Calculations on BaSrSeTe [R3m] with WC yield a c13 of 29.17 GPa, a c33 of 59.56 GPa, a c44 of 32.36 GPa, a Poisson's ratio (Hill) of 0.257, a longitudinal wave velocity of the polycrystalline aggregate of 3.721 km s⁻¹ and a transverse wave speed cT in a polycrystalline solid of 2.127 km s⁻¹. Calculations on BeOsPb [I4mm] with N12 yield a formation energy from the elements of 0.4 eV atom⁻¹. With PET-MAD-S 1.6 (machine-learned potential), we obtain for Fr2CsScF6 [I4/m] an average volume per atom of 23 Å³ per atom. With r²SCAN, we obtain for Ag3CuCl4 [I-42m] an electron band mass of 0.28 m₀. With PBEsol, we obtain for BaSiO3 [R-3m] (-4.5% uniaxial strain along [1-100]) a lowest zone-center optical phonon frequency (negative if imaginary) of 106.8 cm⁻¹, a relative permittivity εr (electronic contribution, averaged over directions) of 3.999 and a n_avg (long-wavelength limit, mean over directions) of 2.000. In the lab, unstrained BaSiO3 (P212121) shows a refractive index of 1.67. With PET-MAD-S 1.6+D3(BJ) (machine-learned potential), we obtain for Ca2SeF2 [Fmmm] an average volume per atom of 17 Å³ per atom. Calculations on Hf2NbAlC4 [Pmmm] with PBEsol (remark: without LO-TO splitting) yield a highest optical phonon frequency at Γ of 721 cm⁻¹. Calculations on W2TiC2Si [Amm2] with HSEsol+SOC yield a computed band gap of 0.0 eV.